First-principles data

compound, symmetry, functional, result
Fe2Ge2Np, C2/m, r²SCAN, field gradient Vzz (Fe) 2.41 ×10²¹ V/m²; field gradient's asymmetry (Fe) 0.76; field gradient Vzz (Ge) 8.35 ×10²¹ V/m²; field gradient's asymmetry (Ge) 0.05; quadrupole coupling size (Ge) 39.6 MHz; highest NQR line (Ge) 6.60 MHz
AgTeSe2, Pmn21, r2SCAN+rVV10, field gradient Vzz (Ag) -8.08 ×10²¹ V/m²; field gradient's asymmetry (Ag) 0.26; field gradient Vzz (Te) -43.6 ×10²¹ V/m²; field gradient's asymmetry (Te) 0.74
Au2SbTe2, P-3m1, r2SCAN+rVV10, field gradient Vzz (Sb) 4.01 ×10²¹ V/m²; field gradient's asymmetry (Sb) 0.00; quadrupole coupling size (Sb) 52.7 MHz; highest NQR line (Sb) 15.8 MHz; field gradient Vzz (Te) 1.67 ×10²¹ V/m²; field gradient's asymmetry (Te) 0.00
Hf2LaN3, P-3m1, r²SCAN, field gradient Vzz (La) -25.0 ×10²¹ V/m²; field gradient's asymmetry (La) 0.00; quadrupole coupling size (La) 125 MHz; highest NQR line (La) 26.7 MHz; field gradient Vzz (Hf) 7.89 ×10²¹ V/m²; field gradient's asymmetry (Hf) 0.00